Task: estimate the DFT-r2SCAN result for Cs6KPt in C2/c, #15.
Answer: density 2.36 g cm⁻³, atomisation energy per atom 1.36 eV per atom and total DOS at the Fermi energy 0.77 per eV per atom

Q: What does DFT-r2SCAN give for RhPd2Be3 in P4/mmm, #123?
A: The density is 8.69 g cm⁻³, the energy relative to competing phases is -1 meV atom⁻¹, the atomisation energy per atom is 4.83 eV per atom and the total DOS at the Fermi energy is 0.13 per eV per atom.

Task: estimate the DFT-HSE06 result for AgIn2AsTe2 in I-4m2, #119 (temperature: 300).
Answer: lattice thermal conductivity along the c axis at 300 K (BTE, HSE06) 1.72 W m⁻¹ K⁻¹

Q: What does an independent-particle absorption spectrum (r2SCAN, shifted to HSE06's gap) give for alpha-gadolinium molybdate?
A: The calculated offset of the absorption edge above Eg is 0.13 eV, the birefringence at 589 nm is 0.101 and the n(589 nm) is 2.18.
Measurements on Gd2Mo3O12 (phase not stated) find a refractive index of 1.848 (single crystal, at 633 nm, in the basal plane, mm2 phase).

Task: estimate the DFT-r2SCAN result for a (111)-oriented post-spinel NaRu2O4 surface.
Answer: work function Φ 4.6 eV

Task: estimate the DFT-r2SCAN result for Sc4Zn3Ga in R-3m, #166.
Answer: Ep,mid/Ep,max of the three principal plasma energies 0.99, flat-surface absorptance averaged over the solar spectrum 48 %, T_vis (daylight, 10 nm thick film) 25 %, plasmonic figure of merit −ε′/ε″ at 633 nm 0.00, reflectivity R(λ = 633 nm) 53 % and polarization-dependent reflectance difference (633 nm) 0 points

Q: What does r2SCAN+rVV10, with independent particles give for CaAc2Ge2 in P4/mbm, #127?
A: The Im(ñ) of the film at 193 nm is 1.93 and the optical constant n of the film at a wavelength of 193 nm is 1.09.

Q: What does DFT-r2SCAN give for SrCu5P3 in Cmcm, #63?
A: The density is 6.11 g cm⁻³, the energy relative to competing phases is -5 meV atom⁻¹, the atomisation energy per atom is 3.92 eV per atom and the total DOS at the Fermi energy is 0.35 per eV per atom.

Task: estimate the DFT-HSE06 result for B1 lead sulfide.
Answer: calculated electronic band gap 0.8 eV
In the lab, it shows a band gap of 0.41 eV (direct).

Q: What does r2SCAN+rVV10 give for a (001)-oriented CsAg3Te2 surface in C2/m, #12?
A: The IP is 2.4 eV.

Q: What does G0W0@r2SCAN (with r2SCAN's spin-orbit coupling added) give for Ba2BiTaO6 in C2/m?
A: The calculated minimum direct band gap (G0W0+SOC) is 3.33 eV and the calculated energy of the minimum direct gap above Eg in G₀W₀ with SO coupling is 0.06 eV.

Task: estimate the DFT-PBEsol result for TbScTe in P4/nmm, #129 (remark: 4f moments left out; the magnetic order is undecided).
Answer: maximum magnetic moment on an individual atom 0.33 μB, magnetisation μ0M 0.00 T, absolute spin polarisation at the Fermi level 0.00 % and energy gain of the FM state over the most stable alternative spin configuration -3 meV per magnetic atom

Task: estimate the r2SCAN+D4 result for Sc2CI2 in R-3m.
Answer: mean atomic volume 23 Å³ per atom

Q: What does HSE06+D3 give for Zn2GaO2N in Cmc2_1, #36?
A: The mean atomic volume is 12 Å³ per atom.

Q: What does G0W0@PBEsol give for FeCo3 in Fm-3m, #225?
A: The excited-electron lifetime at 2 eV from one-shot GW on top of PBEsol is 2.5 fs, the electron inelastic mean free path at 2 eV (G0W0 on top of PBEsol) is 2.0 nm, the electron inelastic mean free path at 5 eV (G0W0 on top of PBEsol) is 1.2 nm, the G0W0/PBEsol hot-hole lifetime at 2 eV is 3.1 fs, the hole λ_inel (2 eV, G₀W₀ on PBEsol) is 0.6 nm and the ratio of majority-spin to minority-spin electron inelastic mean free paths at 2 eV (G0W0 on PBEsol) is 13.4.

Task: estimate the DFT-r2SCAN result for YSc4S6 in Cmcm.
Answer: mean atomic volume 19 Å³ per atom